Computed values

hexagonal La3RhIr2Sn3 in P-62m, element: Ir by r²SCAN => mean screening shift of Ir 4f7/2 0.21 eV